First-principles data

Calculations on Na3Fe3TiO8 (P2/m) with r2SCAN yield a total magnetic moment per atom of 0.33 μB per atom.
With PET-MAD-S 1.6 (machine-learned potential), we obtain for In4GaBi5 (R3m) a cell volume per atom of 37.1 Å^3/atom.
With GFN1-xTB (tight binding), we obtain for Ni6GeSi5 (Pmm2) (-3.6% biaxial strain in the (001) plane, other dimensions held) (remark: doubtful: it relaxed to a cell whose proportions differ from the given one's by over 8%) a strain-induced change in total energy of 19.99 meV atom⁻¹ and an average in-plane stress (tensile positive) of -7.542 GPa.
Calculations on TlPI4 (Cmmm) with revPBE+D3(BJ) (remark: without LO-TO splitting) yield a top zone-centre optical mode of 254 cm⁻¹.